Calculated properties

Calculations on gaseous Al(vinyl)Cl (name: chloro(vinyl)aluminium) with binary-encounter-Bethe (BEB) theory on G0W0 levels//ωB97X-D3(BJ) (remark: this method missed its lab check) yield a peak value of the total electron ionisation cross-section Q_ion of 12.1 Å².
Calculations on gaseous AlCl2(NMe3) (name: dichloro(trimethylamine)aluminium) with binary-encounter-Bethe (BEB) theory on Hartree-Fock orbitals with an ωB97M-V threshold (remark: this method missed its lab check) yield a peak value of the total electron ionisation cross-section Q_ion of 19.2 Å².
Calculations on gaseous iPr-amd (name: the neutral radical of the N,N'-diisopropylacetamidinato ligand) with binary-encounter-Bethe (BEB) theory on G0W0 levels//ωB97X-D3(BJ) (remark: this method missed its lab check) yield a peak value of the total electron ionisation cross-section Q_ion of 26.9 Å².
Calculations on gaseous SiCl4(NHMe2) (name: tetrachloro(dimethylamine)silicon) with binary-encounter-Bethe (BEB) theory on Hartree-Fock orbitals with an ωB97M-V threshold (remark: this method missed its lab check) yield a peak value of the total electron ionisation cross-section Q_ion of 22.5 Å².
With binary-encounter-Bethe (BEB) theory on Hartree-Fock orbitals with an ωB97M-V threshold, we obtain for gaseous [MgBr2]2 (name: magnesium dibromide dimer) (remark: this method missed its lab check) a peak value of the total electron ionisation cross-section Q_ion of 20.2 Å².
Calculations on gaseous Zn(OMe)2 (name: dimethoxozinc) with binary-encounter-Bethe (BEB) theory on G0W0 levels//ωB97X-D3(BJ) (remark: this method missed its lab check) yield a peak value of the total electron ionisation cross-section Q_ion of 12.5 Å².
Calculations on gaseous InO (name: indium monoxide) with binary-encounter-Bethe (BEB) theory on Hartree-Fock orbitals with an ωB97M-V threshold (remark: this method missed its lab check) yield a peak value of the total electron ionisation cross-section Q_ion of 5.53 Å².
Calculations on gaseous SiMe3(acac) (name: (acetylacetonato)trimethylsilane) with binary-encounter-Bethe (BEB) theory on G0W0 levels//ωB97X-D3(BJ) (remark: this method missed its lab check) yield a peak value of the total electron ionisation cross-section Q_ion of 28.2 Å².
With binary-encounter-Bethe (BEB) theory on Hartree-Fock orbitals with an ωB97M-V threshold, we obtain for gaseous GaH3(OMe2) (name: (dimethyl ether)trihydridogallium) (remark: this method missed its lab check) a peak value of the total electron ionisation cross-section Q_ion of 11.3 Å².
With binary-encounter-Bethe (BEB) theory on Hartree-Fock orbitals with an ωB97M-V threshold, we obtain for gaseous MgCl(NMe2) (name: chloro(dimethylamido)magnesium) (remark: this method missed its lab check) a peak value of the total electron ionisation cross-section Q_ion of 13.9 Å².
Calculations on gaseous ZnEt(OH) (name: ethyl(hydroxo)zinc) with binary-encounter-Bethe (BEB) theory on Hartree-Fock orbitals with an ωB97M-V threshold (remark: this method missed its lab check) yield a peak value of the total electron ionisation cross-section Q_ion of 9.95 Å².
Calculations on gaseous InBr3(NCMe) (name: (acetonitrile)tribromoindium) with binary-encounter-Bethe (BEB) theory on Hartree-Fock orbitals with an ωB97M-V threshold (remark: this method missed its lab check) yield a peak value of the total electron ionisation cross-section Q_ion of 21.7 Å².
Calculations on gaseous Al(dmae) (name: (2-dimethylaminoethoxo)aluminium) with binary-encounter-Bethe (BEB) theory on G0W0 levels//ωB97X-D3(BJ) (remark: this method missed its lab check) yield a peak value of the total electron ionisation cross-section Q_ion of 19.0 Å².
With binary-encounter-Bethe (BEB) theory on G0W0 levels//ωB97X-D3(BJ), we obtain for gaseous SiFBr2 (name: dibromofluorosilyl radical) (remark: this method missed its lab check) a peak value of the total electron ionisation cross-section Q_ion of 12.0 Å².
Calculations on gaseous SiCl2Br (name: bromodichlorosilyl radical) with binary-encounter-Bethe (BEB) theory on Hartree-Fock orbitals with an ωB97M-V threshold (remark: this method missed its lab check) yield a peak value of the total electron ionisation cross-section Q_ion of 12.6 Å².
With binary-encounter-Bethe (BEB) theory on G0W0 levels//ωB97X-D3(BJ), we obtain for gaseous ReO2Cl2 (name: dichlorodioxorhenium) (remark: not checked against measurements) a peak value of the total electron ionisation cross-section Q_ion of 13.8 Å² and an electron energy at the ionization cross section maximum of 81 eV.